Simulation summary

TmPdGe in Imm2 | r2SCAN (remark: 4f moments left out) | net magnetic moment 0.00 μB per atom